First-principles data

Calculations on one impact of a neutral 25 eV Ar atom on reconstructed amorphous SiO2 with F (normal incidence at 0 K, aimed 0.1 Å off the highest Si, the path missing an F 0.8 Å above the top by 0.89 Å and an Si 0.4 Å below the top by 0.10 Å) with r2SCAN molecular dynamics (remark: one trajectory, not a mean; a learned potential made the glass) yield a greatest depth of the Ar (below the host's highest atom, negative above it) of -0.96 Å, a closest approach of the projectile to any F atom of 1.67 Å, a closest approach of the projectile to any O atom of 1.95 Å, a closest approach of the projectile to any Si atom of 1.80 Å, a greatest recoil energy of any of the slab's O atoms of 3.78 eV and a greatest recoil energy of any of the slab's Si atoms of 1.47 eV.

Calculations on Si on Hf's site in HfO2 (space group Pca21) (net spin 1 μB at charge +1 and 0 μB at charge 0) with hybrid DFT (HSE06) (remark: from an extrapolated curve; such barriers missed their lab check, and real ones can be far lower) yield a Marcus capture barrier (electron capture at charge +1) of 1.84 eV, a classical capture barrier from the configuration-coordinate curves (hole capture at charge 0) of 0.06 eV and a Marcus capture barrier (hole capture at charge 0) of 0.07 eV.